Computed values

m-hafnium oxide, N in an interstitial position, spin-polarized, total moment 0 μB at charge state -1 and 1 μB at charge state -2 by r2SCAN + one-dimensional multiphonon theory with HSE06 coupling (remark: one charge is never the lowest (negative U); one vibration describes it poorly; from an extrapolated curve; such values missed their lab check badly, and real capture can be far faster) → direct multiphonon-emission cross section for conduction-band electron capture at 300 K, q = -1 5.5e-24 cm²